Formula & Symmetry & Functional & Remark & Energy of mixing from Sc2PSe and Sc2PS in the Pmmn structure [meV/atom] \\
\hline
Sc8P4Se3S & Fmm2 & HSEsol & doubtful: it includes the strain energy of another functional's geometry & 3.388 \\